Calculated properties

| formula | symmetry | method | result |
|---|---|---|---|
| Bi3Pd5Ba2 | Ibam, No. 72 | r2SCAN+rVV10 | product of resistivity and electron mean free path along the least favourable axis 44.3 ×10⁻¹⁶ Ω m² |
| Ag6Mg2Ca3 | Im-3m, No. 229 | DFT (r2SCAN) | Mg–Ag nearest-neighbor distance 2.77 Å; Ca–Ag nearest-neighbor distance 3.19 Å |
| NiWP8 | P-31c, No. 163 | hybrid DFT (HSE06) | calculated electronic band gap 0.00 eV |
| CoB2S4O16 | P21/c, No. 14 | r2SCAN+U | 3d-projected electron count per Co site in the occupied bands 7.1; cobalt 3d band centre (filled states only, valence band top at zero) -2.14 eV; 2p-projected electron count per B site in the occupied bands 1.1; boron 2p band centre (filled states only, valence band top at zero) -8.14 eV; 3p-projected electron count per S site in the occupied bands 1.3; sulfur 3p band centre (filled states only, valence band top at zero) -6.99 eV |
| Ta2ZrHfSi2 | I4mm, No. 107 | DFT (r2SCAN) | mean Bader basin volume V_Bader of Hf 15.6 Å^3; mean Bader basin volume V_Bader of Zr 15.2 Å^3; mean Bader basin volume V_Bader of Ta 16.4 Å^3; mean Bader basin volume V_Bader of Si 21.9 Å^3 |
| Nb2AsP | Imm2, No. 44 | DFT (r2SCAN) | Im ε_inter at ħω = 3 eV 16; Im ε_inter at ħω = 5 eV 14 |
| AgScF4 | Cmmm | r2SCAN shifted to the HSE06 gap | refractive index extrapolated to infinite wavelength 1.54; ion-clamped dielectric constant 2.38; real part of the complex refractive index at 589 nm 1.56; Δn(λ → ∞) 0.082; birefringence value (Δn) at λ = 589 nm 0.089; Vd 55 |
| CrBa3S5 | P63/mcm, No. 193 | r2SCAN+rVV10 | current spin polarization -3 % |
| ZrSc2YN4 | R3m, No. 160 | DFT (r2SCAN) | unscreened Drude plasma frequency ħω_p 4.23 eV; minimum unscreened plasma energy over polarizations 3.05 eV; lowest plasmon energy 1.74 eV; interband transition threshold 0.42 eV; optical transparency window width ΔE above the plasmon 0.68 eV; solar absorptance αs (opaque) 52 % |
| ScY | Pmma, No. 51 | DFT (r2SCAN) | d ln M/d ln V 0.35; bulk modulus −V(∂P/∂V) 46.9 GPa |
| Zn2MgCa5 | I4/mcm, No. 140 | DFT (r2SCAN) | mean Bader basin volume V_Bader of Ca 19.2 Å^3; mean Bader basin volume V_Bader of Mg 68.8 Å^3; mean Bader basin volume V_Bader of Zn 43.7 Å^3 |
| C9H9N3O6RbS2V | P-1 | r2SCAN+rVV10 shifted to the HSE06 gap | refractive index extrapolated to infinite wavelength 1.99; ion-clamped dielectric constant 3.98; real part of the complex refractive index at 589 nm 2.16; Δn(λ → ∞) 0.654; birefringence value (Δn) at λ = 589 nm 0.927; direct-transition absorption onset at α = 1 × 10⁴ cm⁻¹ 2.74 eV |
| KCePdSe3 | P21/m | r2SCAN+rVV10 | lightness in the CIE L*a*b* color space 58; colour parameter a* 0.00; b* (CIELAB color) 3; C* value in CIELAB color space 3 |
| Rb12O5F2 | C2/m | r2SCAN+rVV10 | DOS effective mass md* of the conduction band 0.41 m0; effective density of states for electrons at room temperature 6.5e+18 cm^-3; gap to the next-higher conduction band 1.27 eV; effective mass (holes) 7.3 m0; DOS effective mass m*_DOS (holes) 8.0 m0; effective density of states at the valence band edge at room temperature 5.7e+20 cm^-3 |
| Sn2Pd2ScLa | P-3m1, No. 164 | DFT (r2SCAN) | V/N 22.6 Å^3/atom |
| Pd4Cu3Zn2 | P-3m1 | DFT (r2SCAN) | avg. Bader charge (Pd) -0.36 e; avg. Bader charge (Cu) 0.16 e; avg. Bader charge (Zn) 0.49 e |
| MgHfZnGa | Pmmm | DFT (r2SCAN) | mean Bader basin volume V_Bader of Mg 6.0 Å^3; mean Bader basin volume V_Bader of Hf 17.7 Å^3; mean Bader basin volume V_Bader of Zn 21.6 Å^3; mean Bader basin volume V_Bader of Ga 24.0 Å^3 |
| NdNaP4O12 | P21/c, No. 14 | r2SCAN shifted to the HSE06 gap | refractive index for 589 nm light polarised parallel to the b-axis 1.59; na(589 nm) 1.60; refractive index at 589 nm normal to the ab plane 1.63 |
| AgNiF6 | R-3 | r2SCAN+U | Ni–F nearest-neighbor distance 1.85 Å; Ag–F nearest-neighbor distance 2.08 Å |
| zincblende cobalt(II) oxide | - | r2SCAN+U | Co–O nearest-neighbor distance 1.97 Å |
| VGaBeO4 | Cmcm, No. 63 | r2SCAN+U | separation of the two highest valence bands in the VBM spin channel 0.00 eV |
| zinc ultraphosphate (ZnP4O11) | P-1, No. 2 | DFT (r2SCAN) | energy above hull (E_hull) 0.0 meV per atom; cohesive energy 5.07 eV atom⁻¹; crystal density 3.05 g/cm3 |
| BaCuCo2F8 | P-1 | r2SCAN+U | 2p-projected electron count per F site in the occupied bands 5.8; fluorine 2p band centre (filled states only, valence band top at zero) -3.84 eV |
| SnCr3Cu2S8 | R-3m, No. 166 | DFT (r2SCAN) | product of resistivity and electron mean free path along the least favourable axis 139 ×10⁻¹⁶ Ω m² |